DFT results

Formula  System  Functional  Remark  Ionisation energy from the bulk band edge (face with the higher vacuum level) [eV]  Ionization energy (IE) from the bulk VBM to the lower of the two faces' vacuum levels [eV]
freestanding (010)-oriented monoclinic Hf₀.₅Zr₀.₅O₂ (P21/c) thin film with a thickness of 6 cation layers  Hf and Zr ordered in alternating planes, 1 × (O → 2 F) per face per 27 Å² surface cell  HSE06 on r2SCAN+rVV10 geometries  this method missed its lab check; the k-mesh can miss a band edge  9.06  8.76